{"compound": "Cr3Co", "space_group": "Pm-3n", "system": "+1.6% [001] uniaxial strain", "method": "MEAM (force field)", "energy relative to the unstrained cell [meV/atom]": 3.421, "uniaxial stress, positive in tension [GPa]": 5.471}